Simulation summary

MACE-MPA-0 (machine-learned potential) gives Ti$_{2}$Nb$_{3}$N$_{5}$ (space group #187) (-0.8% biaxial strain in the (0001) plane) an E(ε) − E(0) of 3.105 meV atom⁻¹ and an average in-plane stress (tensile positive) of -6.005 GPa.

PET-OMat-S (machine-learned potential) predicts that FeCoGeSi (space group #4) (+1.5% biaxial strain in the (001) plane) has an E(ε) − E(0) of 4.735 meV atom⁻¹ and an average in-plane stress (tensile positive) of 4.207 GPa.

DFT-PBE predicts that CoP3 (space group Im-3) (+0.75% biaxial strain in the (111) plane) has an E(ε) − E(0) of 1.429 meV atom⁻¹ and an average in-plane stress (tensile positive) of 2.276 GPa.

PET-MAD-S 1.6 (machine-learned potential) gives ScGaMgO4 (space group R3m) (+4.5% biaxial strain in the (10-10) plane) an E(ε) − E(0) of 34.48 meV atom⁻¹ and an average in-plane stress (tensile positive) of 10.56 GPa.

DFT-r2SCAN gives ordered In$_{0.75}$Ga$_{0.25}$Te (space group #97) (-3% biaxial strain in the (110) plane) an E(ε) − E(0) of 11.62 meV atom⁻¹ and an average in-plane stress (tensile positive) of -2.014 GPa.

DFT-r2SCAN predicts that Nb$_{5}$N$_{6}$ (space group #193) (-1% biaxial strain in the (11-20) plane) has an E(ε) − E(0) of 4.275 meV atom⁻¹ and an average in-plane stress (tensile positive) of -6.017 GPa.

PET-OMAD-S (machine-learned potential) predicts that Ca$_{2}$VN$_{3}$ (space group #15) (+0.75% biaxial strain in the (001) plane) has an E(ε) − E(0) of 0.913 meV atom⁻¹ and an average in-plane stress (tensile positive) of 1.408 GPa.

PET-OMAD-S+D3(BJ) (machine-learned potential) predicts that demicheleite-(Br) (BiSBr) (space group #62) (-4.5% biaxial strain in the (100) plane, other dimensions held) has an E(ε) − E(0) of 36.01 meV atom⁻¹ and an average in-plane stress (tensile positive) of -6.030 GPa.

MACE-MPA-0 (machine-learned potential) gives Fe (space group #139) (+1.2% uniaxial strain along [001]) (remark: doubtful) an E(ε) − E(0) of 0.356 meV atom⁻¹ and a uniaxial stress (+ tensile, − compressive) of 0.930 GPa.

SevenNet-0 (machine-learned potential) gives RuCo$_{2}$PtAl$_{4}$ (space group #65) (-1% biaxial strain in the (001) plane) an E(ε) − E(0) of 1.364 meV atom⁻¹ and an average in-plane stress (tensile positive) of -1.653 GPa.

PET-OMAD-S (machine-learned potential) gives ordered Cd$_{0.5}$Zn$_{0.5}$Te (space group #156) (+3% biaxial strain in the (0001) plane, other dimensions held) an E(ε) − E(0) of 15.85 meV atom⁻¹ and an average in-plane stress (tensile positive) of 2.570 GPa.

PET-OMat-S+D3(BJ) (machine-learned potential) gives CaF2 (space group Fm-3m) (+2% biaxial strain in the (001) plane, other dimensions held) an E(ε) − E(0) of 6.662 meV atom⁻¹ and an average in-plane stress (tensile positive) of 3.729 GPa.

DFT-r2SCAN gives a 2D form of Ga$_{6}$TeSe$_{2}$S$_{3}$ (+0.8% uniaxial strain along a shortest lattice vector) an E(ε) − E(0) of 0.408 meV atom⁻¹ and a uniaxial stress (tension positive) of 0.588 N/m.

PET-MAD-S 1.6+D3(BJ) (machine-learned potential) predicts that BiSbSeTe$_{2}$ (space group #160) (-2.4% uniaxial strain along [0001]) has an E(ε) − E(0) of 2.166 meV atom⁻¹ and a uniaxial stress (+ tensile, − compressive) of -0.855 GPa.

PW91 gives AlBN$_{2}$ (space group #8) (-0.5% biaxial strain in the (001) plane) an E(ε) − E(0) of 0.724 meV atom⁻¹ and an average in-plane stress (tensile positive) of -2.662 GPa.

DFT-PBE gives a 2D form of ordered MoS$_{1.5}$Se$_{0.5}$ (+0.5% biaxial strain in its plane) an E(ε) − E(0) of 0.556 meV atom⁻¹ and a mean normal membrane stress (tension positive) of 0.761 N/m.

DFT-PBEsol predicts that ordered NiGe$_{0.5}$Si$_{0.5}$ (space group #11) (-1.2% uniaxial strain along [100]) (remark: doubtful) has an E(ε) − E(0) of 1.067 meV atom⁻¹.

PET-OMat-S (machine-learned potential) predicts that AsMn$_{2}$SbO$_{6}$ (space group #160) (-3% biaxial strain in the (0001) plane) has an E(ε) − E(0) of 16.96 meV atom⁻¹ and an average in-plane stress (tensile positive) of -6.916 GPa.

PET-OMat-S (machine-learned potential) gives B20 MnSi (space group #198) (+1% uniaxial strain along [110]) an E(ε) − E(0) of 1.040 meV atom⁻¹ and a uniaxial stress (+ tensile, − compressive) of 2.900 GPa.

PET-MAD-S 1.6 (machine-learned potential) gives RbNaLi$_{2}$O$_{2}$ (space group #31) (-1.2% uniaxial strain along [001]) an E(ε) − E(0) of 0.189 meV atom⁻¹ and a uniaxial stress (+ tensile, − compressive) of -0.343 GPa.

MACE-MPA-0+D3(BJ) (machine-learned potential) predicts that a sheet of PtO2 (-0.8% biaxial strain in its plane) has an E(ε) − E(0) of 2.078 meV atom⁻¹ and a mean normal membrane stress (tension positive) of -1.478 N/m.

DFT-PBEsol gives Ba$_{2}$ZrSnO$_{6}$ (space group #123) (-2.4% biaxial strain in the (001) plane) an E(ε) − E(0) of 19.48 meV atom⁻¹ and an average in-plane stress (tensile positive) of -9.229 GPa.

MACE-MPA-0 (machine-learned potential) predicts that Cu2AgSn (space group Fm-3m) (+1.5% biaxial strain in the (001) plane) has an E(ε) − E(0) of -0.184 meV atom⁻¹ and an average in-plane stress (tensile positive) of -0.084 GPa.

PET-OMat-S (machine-learned potential) predicts that Ti$_{3}$VSi$_{8}$ (space group #38) (-1.6% biaxial strain in the (001) plane) has an E(ε) − E(0) of 7.483 meV atom⁻¹ and an average in-plane stress (tensile positive) of -5.550 GPa.